DFT results

amorphous-phase Ga2O3, O atom (bonded to 3 Ga; 3.30 Å from the defect) at an O vacancy holding two H (charge +2; as one H on metal and a hydroxyl; the missing O was bonded to 4 Ga; nearest metals Ga at 1.8 Å, Ga at 2.1 Å, Ga at 2.2 Å, Ga at 2.4 Å and Ga at 3.3 Å)
functional: HSE06 on r²SCAN geometries
remark: such values missed their lab check; a learned potential made the glass
¹⁷O C_Q: 5.76 MHz

amorphous Ga-Zn mixed oxide with a molar Ga-to-Zn ratio of 1:5, Ga atom (neighbours O at 1.82, 1.82 and 1.83 Å; nearest metal Ga at 2.90 Å; 1.79 Å from the defect) at an O vacancy (charge +1; the missing O was bonded to 2 Ga and 1 Zn; nearest metals Ga at 1.8 Å, Ga at 2.0 Å, Zn at 2.6 Å, Zn at 3.0 Å and Zn at 3.4 Å)
functional: HSE06 on r²SCAN geometries
remark: not checked against measurements; a learned potential made the glass; this method's Ga and In couplings were 30 to 70% too small in two measured radicals; the isotropic part lacks core polarization; this form is never the stable one in HSE06
⁶⁹Ga Fermi-contact hyperfine constant: 561 MHz
principal value of A(⁶⁹Ga) with the smallest magnitude: 512 MHz
⁶⁹Ga hyperfine coupling A_yy (intermediate-magnitude principal value): 515 MHz
⁶⁹Ga hyperfine principal value (largest in magnitude): 656 MHz

Ag at the Σ3 (111)[1-10] symmetric tilt grain boundary in bcc Mo, on Mo sites, solute coverage 1.45 atoms/nm²
functional: LAK + Landauer transport
remark: the same calculation in r2SCAN missed its lab check on pure metals' clean boundaries; may not be converged
solute-induced increase in specific grain boundary resistance: 0.004 fΩ m²
area-specific resistance: 0.811 fΩ m²
R̄: 48.5 %
areal Landauer conductance: 0.5979 ×10¹⁵ S/m²

CHCCHCHC adsorbate on NbSi2(10-12), Si-terminated
functional: rev-vdW-DF2
remark: this method missed its lab check
formation energy (reference species: CH4(g), H2(g)): 5.30 eV

the gas-phase reaction Ta(NtBu)(NMe2)3 → Ta(NtBu)(NMe2)2 + NMe2
functional: PBE0-D3(BJ)
remark: not checked against measurements
bond strength as the dissociation enthalpy at T = 298 K: 369.6 kJ mol⁻¹
ΔrS(298 K, 1 bar): 214 J/(mol K)

AlFI adsorbate on Al3Ti(110), Al-terminated
functional: optB88-vdW//rev-vdW-DF2
remark: the same calculation in rev-vdW-DF2 missed its lab check
ΔE_form (ref. Al(s), HF(g), HI(g), H2(g)): -3.88 eV

breakdown of CH2NH already adsorbed on N/Ti-terminated TiN(100) into CH2* and NH*
functional: r²SCAN+rVV10//rev-vdW-DF2
remark: the same calculation in rev-vdW-DF2 missed its lab check; the barrier may be too low, as DFT didn't follow the whole path
energy barrier for the surface reaction from the adsorbed initial state: 1.59 eV
apparent activation energy relative to the gas-phase reactant: 0.45 eV

the reaction RuO(C6H6)* → Ru(C6H6)* + O* on Ru(10-15)
functional: rev-vdW-DF2
remark: this method puts whole depositions too far uphill; a bond is so stretched that an adsorbate may be little more than its pieces
energy of reaction with all species adsorbed separately: -0.56 eV